Formula; Case; Theory; Remark; Transition-state energy (relative to the separated reactants) [eV]; Shift of the transition-state energy by the inhibitor (inhibited less uninhibited surface, each at its best site) [eV]
amorphous HfO2 surface with an OH density of 6.7 nm⁻²; "reaction HfCl4 → HfCl3* + Cl* at a full inhibitor layer of pinacolborane (bound by HBpin + H* → BC6H12O2* + H2; 3.3 per nm²), less one molecule per cell,, 1.19 nm² cell"; HSE06-D3(BJ)//r²SCAN+rVV10; "not checked against measurements; one patch of a glass that a learned potential made; the top may be a constrained point on the way into the layer"; -0.69; 1.67